DFT results

[r2SCAN] tetragonal MoCr2PtN (space group #123): states at the Fermi level = 0.60 per eV per atom
[r²SCAN+rVV10] orthorhombic CaRhBi3 (space group #38): states at the Fermi level = 0.49 per eV per atom
[r2SCAN] triclinic BaAg2VSeS3 (space group #1): states at the Fermi level = 0.096 per eV per atom
[r2SCAN] tetragonal Fe4Rh5Au (space group #123): states at the Fermi level = 0.47 per eV per atom